| Compound | Symmetry | Case | Method | Result |
|---|---|---|---|---|
| monoclinic Ag-Cu-Sn compound Ag5CuSn2 | #6 | - | MACE-MPA-0 (machine-learned potential) | lowest ω_opt(Γ) (< 0 if imaginary) 54.80 cm⁻¹ |
| rhombohedral ordered Mg0.5Zn0.5Se | #160 | at a pressure of 0.5 GPa | PBEsol | lowest ω_opt(Γ) (< 0 if imaginary) 50.28 cm⁻¹ |
| orthorhombic Pb3Ge5 (lead germanide) | #25 | - | PET-OMat-S (machine-learned potential) | lowest ω_opt(Γ) (< 0 if imaginary) 25.53 cm⁻¹ |
| rhombohedral zinc germanium nitride | #160 | - | PET-OMat-S (machine-learned potential) | lowest ω_opt(Γ) (< 0 if imaginary) 122.5 cm⁻¹ |
| GaZr | P-6m2 | - | PBE | lowest ω_opt(Γ) (< 0 if imaginary) 97.13 cm⁻¹ |
| orthorhombic GaAl5As6 (gallium aluminum arsenide) | #25 | - | r2SCAN | lowest ω_opt(Γ) (< 0 if imaginary) 64.72 cm⁻¹; mean clamped-ion dielectric constant 8.678; zero-frequency electronic refractive index (directional average) 2.946 |
| trigonal ordered Sn0.2Si0.8C | #156 | - | GFN1-xTB (tight binding) | lowest ω_opt(Γ) (< 0 if imaginary) 88.59 cm⁻¹ |
| zinc-blende SiGe | F-43m | +2% uniaxial strain along [111], other dimensions held | GFN1-xTB (tight binding) | lowest ω_opt(Γ) (< 0 if imaginary) 312.9 cm⁻¹ |